Calculated properties

Q: What does r²SCAN+D3(BJ) give for Sn4TiS4Se6 (P3m1) (at 2 GPa)?
A: The lowest optical phonon at the zone centre (negative if imaginary) is 17.27 cm⁻¹.

Q: What does PET-MAD-S 1.6 (machine-learned potential) give for ordered ZnS0.5Se0.25Te0.25 (R3m, #160)?
A: The lowest optical phonon at the zone centre (negative if imaginary) is 43.84 cm⁻¹.